DFT results

We ran rev-vdW-DF2 on the elementary step Ir(CH2CHCH2)(CO)3* + * → Ir(CH2CHCH2)(CO)2* + CO* on Ir(111) (remark: it probably has a faster way to split) and found that its breaking Ir-O bond distance at the TS is 2.81 angstrom, its transition-state imaginary-mode wavenumber with immobile slab atoms, sign dropped is 112 1/cm, its net Bader charge of the adsorbate at the transition state is -0.36 e and its zero-point vibrational energy correction to the forward reaction barrier is -0.02 eV.